Simulation summary

compound	system	functional	remark	result
Al(CH3)Cl* dissociation into AlCl* and CH3* on the Al/Sc-terminated Al3Sc(111) surface	-	harmonic transition-state theory on RPBE//rev-vdW-DF2	-	log10 of the forward rate constant in s⁻¹ (200 °C) -0.3; log10 of the forward rate constant in s⁻¹ (300 °C) 1.8; log10 of the forward rate constant in s⁻¹ (400 °C) 3.3; log10 of the backward rate constant in s⁻¹ (300 °C, per site at unit coverages) 5.4
bond cleavage in SiH2Cl2* yielding SiH2Cl* and Cl* on the Ni/Si-terminated (111) facet of NiSi decorated with Si adatoms at 2.6 nm⁻²	cell cross-section 1.16 nm^2	harmonic transition-state theory on optB88-vdW//rev-vdW-DF2	the same calculation in rev-vdW-DF2 missed its lab check on clean surfaces' barriers	log10 of the forward rate constant in s⁻¹ (200 °C) 1.6; log10 of the forward rate constant in s⁻¹ (300 °C) 3.4; log10 of the forward rate constant in s⁻¹ (400 °C) 4.7; log10 of the backward rate constant in s⁻¹ (300 °C, per site at unit coverages) -2.2; log10 of the reaction probability per collision from the gas (300 °C) -8.2
loss of O from cyclo[CH(O)CHCHCHCHCH](a) to yield C6H6(a) + O(a) on Ru(10-11)	-	harmonic transition-state theory on rev-vdW-DF2	this method missed its lab check on barriers	log10 of the forward rate constant in s⁻¹ (200 °C) 8.7; log10 of the forward rate constant in s⁻¹ (300 °C) 9.5; log10 of the forward rate constant in s⁻¹ (400 °C) 10.1; log10 of the backward rate constant in s⁻¹ (300 °C, per site at unit coverages) -1.3
the reaction MoO2Br2* → MoOBr2* + O* on Mo(110) precovered with 5.3 Br per nm²	1.12 nm² cell	harmonic transition-state theory on rev-vdW-DF2	this method missed its lab check on clean surfaces' barriers; the layer rearranges into a higher form than its reference, and a lower one may exist; the saddle has no imaginary mode on a rigid slab; may be too fast, as any rise to the separated fragments isn't counted	log10 of the forward rate constant in s⁻¹ (200 °C) 11.1; log10 of the forward rate constant in s⁻¹ (300 °C) 11.4; log10 of the forward rate constant in s⁻¹ (400 °C) 11.6
reaction Ti(CH3CH(CH3)O)(CH3C(CH3)O)* → Ti(CH3CH(CH3)O)* + CH3C(CH3)O* on N/Ti-terminated TiN(100)	-	harmonic transition-state theory on rev-vdW-DF2	this method missed its lab check on barriers	log10 of the forward rate constant in s⁻¹ (200 °C) -12.2; log10 of the forward rate constant in s⁻¹ (300 °C) -7.3; log10 of the forward rate constant in s⁻¹ (400 °C) -3.9; log10 of the backward rate constant in s⁻¹ (300 °C, per site at unit coverages) 10.1
surface step AlH3F* + RuF4* → RuHF4* + AlH2F* on the aluminum-terminated (100) face of RuAl	-	harmonic transition-state theory on optB88-vdW//rev-vdW-DF2	the same calculation in rev-vdW-DF2 missed its lab check on barriers; the barrier may be too low, as DFT didn't follow the whole path	log10 of the forward rate constant in s⁻¹ (200 °C, per site at unit coverages) -3.7; log10 of the forward rate constant in s⁻¹ (300 °C, per site at unit coverages) -0.7; log10 of the forward rate constant in s⁻¹ (400 °C, per site at unit coverages) 1.5; log10 of the backward rate constant in s⁻¹ (300 °C, per site at unit coverages) 6.0
reaction SiH2N(CH3)2* → SiHN(CH3)2* + H* on Si-terminated ZrSi2(021) (axes c < a < b)	-	harmonic transition-state theory on rev-vdW-DF2	this method missed its lab check on barriers	log10 of the forward rate constant in s⁻¹ (200 °C) 8.9; log10 of the forward rate constant in s⁻¹ (300 °C) 9.6; log10 of the forward rate constant in s⁻¹ (400 °C) 10.1; log10 of the backward rate constant in s⁻¹ (300 °C, per site at unit coverages) 6.9
SiH3* -> SiH2* + H* on IrSi(011) with Si termination, in the b < a < c setting	-	harmonic transition-state theory on optB88-vdW//rev-vdW-DF2	the same calculation in rev-vdW-DF2 missed its lab check on barriers; the saddle is mainly another motion than the bond's breaking; further bonds break past the saddle	log10 of the forward rate constant in s⁻¹ (200 °C) 7.7; log10 of the forward rate constant in s⁻¹ (300 °C) 8.6; log10 of the forward rate constant in s⁻¹ (400 °C) 9.2; log10 of the backward rate constant in s⁻¹ (300 °C, per site at unit coverages) 6.4
elementary step *SiHCl2 → *SiHCl + *Cl on tetragonal-phase MoSi2(110) with mixed Mo/Si termination	-	harmonic transition-state theory on rev-vdW-DF2	this method missed its lab check on barriers	log10 of the forward rate constant in s⁻¹ (200 °C) 11.9; log10 of the forward rate constant in s⁻¹ (300 °C) 12.1; log10 of the forward rate constant in s⁻¹ (400 °C) 12.3; log10 of the backward rate constant in s⁻¹ (300 °C, per site at unit coverages) 9.1
surface decomposition of SiH2I2* to SiHI2* + H* on the Si termination of NiSi2(111)	-	harmonic transition-state theory on RPBE//rev-vdW-DF2	the reactant is unbound in this method, so this means little	log10 of the forward rate constant in s⁻¹ (200 °C) 6.1; log10 of the forward rate constant in s⁻¹ (300 °C) 7.3; log10 of the forward rate constant in s⁻¹ (400 °C) 8.2
CN* → C* + N* on C-precovered Ir(111) (3.9 C atoms/nm²)	cell cross-section 1.03 nm^2	harmonic transition-state theory on r²SCAN+rVV10//rev-vdW-DF2	the same calculation in rev-vdW-DF2 missed its lab check on clean surfaces' barriers; the barrier may be too high, as the path starts above the reactants' lowest state; the layer rearranges into a higher form than its reference, and a lower one may exist; the search may have missed a lower arrangement of the layer	log10 of the forward rate constant in s⁻¹ (200 °C) -11.4; log10 of the forward rate constant in s⁻¹ (300 °C) -7.3; log10 of the forward rate constant in s⁻¹ (400 °C) -4.5; log10 of the backward rate constant in s⁻¹ (300 °C, per site at unit coverages) -2.1
dissociation of adsorbed C2H5 into adsorbed C2H4 and H on Pt(111)	-	harmonic transition-state theory on RPBE//rev-vdW-DF2	-	log10 of the forward rate constant in s⁻¹ (200 °C) 4.8; log10 of the forward rate constant in s⁻¹ (300 °C) 6.1; log10 of the forward rate constant in s⁻¹ (400 °C) 7.1; log10 of the backward rate constant in s⁻¹ (300 °C, per site at unit coverages) 5.4
surface decomposition of SiI3* to SiI2* + I* on the Si termination of TaSi2(10-12)	-	harmonic transition-state theory on rev-vdW-DF2	this method missed its lab check on barriers	log10 of the forward rate constant in s⁻¹ (200 °C) 11.8; log10 of the forward rate constant in s⁻¹ (300 °C) 11.9; log10 of the forward rate constant in s⁻¹ (400 °C) 12.0
the reaction cyclo[C(CH2)CHCHCHCH]* → cyclo[C(CH)CHCHCHCH]* + H* on Ni-terminated δ-Ni2Si(100) (axes b < a < c)	-	harmonic transition-state theory on r²SCAN+rVV10//rev-vdW-DF2	the same calculation in rev-vdW-DF2 missed its lab check on barriers	log10 of the forward rate constant in s⁻¹ (200 °C) 1.1; log10 of the forward rate constant in s⁻¹ (300 °C) 3.2; log10 of the forward rate constant in s⁻¹ (400 °C) 4.7; log10 of the backward rate constant in s⁻¹ (300 °C, per site at unit coverages) 7.5; log10 of the reaction probability per collision from the gas (300 °C) 0.0
reaction CH2C* → CH2* + C* on Sc/Si-terminated ScSi(010) (axes c < a < b)	-	harmonic transition-state theory on optB88-vdW//rev-vdW-DF2	the same calculation in rev-vdW-DF2 missed its lab check on barriers; the program warned about an electronic state	log10 of the forward rate constant in s⁻¹ (200 °C) -4.3; log10 of the forward rate constant in s⁻¹ (300 °C) -1.2; log10 of the forward rate constant in s⁻¹ (400 °C) 1.0; log10 of the backward rate constant in s⁻¹ (300 °C, per site at unit coverages) 6.6
reaction Ti(N(CH3)2)4* → Ti(N(CH3)2)3* + N(CH3)2* on Si-terminated TiSi(210) (axes b < c < a)	-	harmonic transition-state theory on optB88-vdW//rev-vdW-DF2	the same calculation in rev-vdW-DF2 missed its lab check on barriers; the barrier may be too low, as DFT didn't follow the whole path	log10 of the forward rate constant in s⁻¹ (200 °C) 11.9; log10 of the forward rate constant in s⁻¹ (300 °C) 11.9; log10 of the forward rate constant in s⁻¹ (400 °C) 11.9; log10 of the backward rate constant in s⁻¹ (300 °C, per site at unit coverages) 5.5; log10 of the reaction probability per collision from the gas (300 °C) 0.0
reaction Si(CH3)(OCH(CH2N(CH3)2)(CH3))* → SiOCH(CH2N(CH3)2)(CH3)* + CH3* on Cu(111)	-	harmonic transition-state theory on rev-vdW-DF2	this method missed its lab check on barriers	log10 of the forward rate constant in s⁻¹ (200 °C) -2.5; log10 of the forward rate constant in s⁻¹ (300 °C) 0.1; log10 of the forward rate constant in s⁻¹ (400 °C) 2.0; log10 of the backward rate constant in s⁻¹ (300 °C, per site at unit coverages) 9.4
Ir(CH2CHCH2)(CO)* dissociation into Ir(CO)* and CH2CHCH2* on the Al/Ir-terminated IrAl(110) surface	-	harmonic transition-state theory on rev-vdW-DF2	this method missed its lab check on barriers	log10 of the forward rate constant in s⁻¹ (200 °C) 0.2; log10 of the forward rate constant in s⁻¹ (300 °C) 2.3; log10 of the forward rate constant in s⁻¹ (400 °C) 3.8; log10 of the backward rate constant in s⁻¹ (300 °C, per site at unit coverages) 5.9
conversion of adsorbed Cp to adsorbed CHCHCHCHCH on Co(0001)	-	harmonic transition-state theory on RPBE//rev-vdW-DF2	-	log10 of the forward rate constant in s⁻¹ (200 °C) 3.3; log10 of the forward rate constant in s⁻¹ (300 °C) 4.9; log10 of the forward rate constant in s⁻¹ (400 °C) 6.1; log10 of the backward rate constant in s⁻¹ (300 °C) 8.8
the reaction AlClI* → AlCl* + I* on Al-terminated Al3Ti(110)	-	harmonic transition-state theory on optB88-vdW//rev-vdW-DF2	the same calculation in rev-vdW-DF2 missed its lab check on barriers	log10 of the forward rate constant in s⁻¹ (200 °C) 10.5; log10 of the forward rate constant in s⁻¹ (300 °C) 10.8; log10 of the forward rate constant in s⁻¹ (400 °C) 11.1; log10 of the backward rate constant in s⁻¹ (300 °C, per site at unit coverages) 12.5
*CH2CH → *CH2 + *CH on the Si-terminated (111) facet of CoSi2	-	harmonic transition-state theory on rev-vdW-DF2	this method missed its lab check on barriers	log10 of the forward rate constant in s⁻¹ (200 °C) -3.9; log10 of the forward rate constant in s⁻¹ (300 °C) -0.9; log10 of the forward rate constant in s⁻¹ (400 °C) 1.2; log10 of the backward rate constant in s⁻¹ (300 °C, per site at unit coverages) 6.7
dissociation of adsorbed NHN into adsorbed NH and N on Rh(111)	-	harmonic transition-state theory on optB88-vdW//rev-vdW-DF2	the same calculation in rev-vdW-DF2 missed its lab check on barriers	log10 of the forward rate constant in s⁻¹ (200 °C) 2.3; log10 of the forward rate constant in s⁻¹ (300 °C) 4.1; log10 of the forward rate constant in s⁻¹ (400 °C) 5.5; log10 of the backward rate constant in s⁻¹ (300 °C, per site at unit coverages) -7.8
reaction Mo(N(CH3)2)2(NH3)* → Mo(N(CH3)2)2* + NH3* on Mo/N-terminated β-Mo2N(001)	-	harmonic transition-state theory on RPBE//rev-vdW-DF2	-	log10 of the forward rate constant in s⁻¹ (200 °C) 7.2; log10 of the forward rate constant in s⁻¹ (300 °C) 8.7; log10 of the forward rate constant in s⁻¹ (400 °C) 9.8
reaction Si(CH3)2(N(C(CH3)(NCH3))(CH3))* → Si(CH3)(N(C(CH3)(NCH3))(CH3))* + CH3* on Ni(111)	-	harmonic transition-state theory on r²SCAN+rVV10//rev-vdW-DF2	the same calculation in rev-vdW-DF2 missed its lab check on barriers	log10 of the forward rate constant in s⁻¹ (200 °C) 5.8; log10 of the forward rate constant in s⁻¹ (300 °C) 7.0; log10 of the forward rate constant in s⁻¹ (400 °C) 7.9; log10 of the backward rate constant in s⁻¹ (300 °C, per site at unit coverages) 5.7